* organosilica glass (SiCOH) with Si:CH3 = 3:2 (model composition Si27C18O45H54), one CO2 molecule, single-cell bottleneck, center-to-nearest-atom distance 1.68 Å in the pristine glass, closest approach 2.33 Å between O and H: r²SCAN on r²SCAN+rVV10 geometries (remark: not checked against measurements; the glass is a bond-switching model) activation energy of permeability (peak of the lowest-barrier path across the glass, gas-phase reference) 0.32 eV, activation energy for diffusion, from the most stable site to the top of the easiest path through the glass 0.46 eV
* amorphous SiO2 with one OH group to six Si (modelled as Si36O75H6), one CO molecule, at one cell's bottleneck, in a ring of 12 Si and 12 O atoms, centred 0.5 Å from the nearest atom of the undisturbed glass, closest contact C to H 2.50 Å: r²SCAN+rVV10 (remark: not checked against measurements; the glass is a bond-switching model; the top is approximate, as no saddle converged) activation energy of permeability (peak of the lowest-barrier path across the glass, gas-phase reference) 0.59 eV, activation energy for diffusion, from the most stable site to the top of the easiest path through the glass 0.93 eV, zero-point energy correction to the permeation barrier 0.04 eV
* non-crystalline SiCN hydrogenated to 21 at.% H (cell formula Si46N32C26H28), one Xe atom, at the limiting constriction of one cell, ringed by 6 Si, 3 C and 3 N atoms, centre 1 Å from the nearest atom of the unperturbed matrix, nearest contact Xe–H at 2.07 Å: r²SCAN on r²SCAN+rVV10 geometries (remark: not checked against measurements; the glass is a bond-switching model) activation energy of permeability (peak of the lowest-barrier path across the glass, gas-phase reference) 7.94 eV, activation energy for diffusion, from the most stable site to the top of the easiest path through the glass 7.20 eV
* amorphous Si3N4, one Ne atom: rev-vdW-DF2 on r²SCAN+rVV10 geometries (remark: not checked against measurements; a learned potential made the glass; in some cells the top is approximate, as no saddle converged) median permeation activation energy E_P (5 cells, maximum along the most favorable pathway through the glass, measured from the free gas) 4.39 eV, median diffusion barrier over 5 cells (highest point on the lowest-barrier path through the glass, relative to the lowest-energy site) 3.96 eV
* amorphous SiO2 of low density, one N2 molecule, at one cell's bottleneck, in a ring of 9 Si and 9 O atoms, centred 2.59 Å from the nearest atom of the undisturbed glass, closest contact N to O 2.79 Å: r²SCAN+rVV10 (remark: not checked against measurements; the glass is a bond-switching model; one of the path's saddles is unconfirmed, so the barrier may be too low) activation energy of permeability (peak of the lowest-barrier path across the glass, gas-phase reference) -0.04 eV, activation energy for diffusion, from the most stable site to the top of the easiest path through the glass 0.20 eV, zero-point energy correction to the permeation barrier 0.03 eV
* amorphous Al2O3, one Ne atom: rev-vdW-DF2 on r²SCAN+rVV10 geometries (remark: not checked against measurements; a learned potential made the glass) median permeation activation energy E_P (5 cells, maximum along the most favorable pathway through the glass, measured from the free gas) 3.09 eV, median diffusion barrier over 5 cells (highest point on the lowest-barrier path through the glass, relative to the lowest-energy site) 2.71 eV
* Al3O3N (amorphous), one Ar atom, passing through one cell's bottleneck, a ring of 5 Al, 1 N and 4 O, centre 0.71 Å from the closest atom of the undisturbed matrix, closest approach of Ar to Al 2.36 Å: rev-vdW-DF2 on r²SCAN+rVV10 geometries (remark: not checked against measurements; a learned potential made the glass; bonds of the glass change; one of the path's saddles is unconfirmed, so the barrier may be too low) activation energy of permeability (peak of the lowest-barrier path across the glass, gas-phase reference) 5.48 eV, activation energy for diffusion, from the most stable site to the top of the easiest path through the glass 3.41 eV
* amorphous organosilicate dielectric (SiCOH) containing one -CH3 group per silicon atom (simulated as Si22C22O33H66), one H2 molecule, at the bottleneck of one simulation cell, centered 2.13 Å from the nearest atom of the unperturbed glass, shortest guest–host contact H···H 2.26 Å: r²SCAN+rVV10 (remark: not checked against measurements; the glass is a bond-switching model) activation energy of permeability (peak of the lowest-barrier path across the glass, gas-phase reference) 0.14 eV, activation energy for diffusion, from the most stable site to the top of the easiest path through the glass 0.24 eV, zero-point energy correction to the permeation barrier 0.07 eV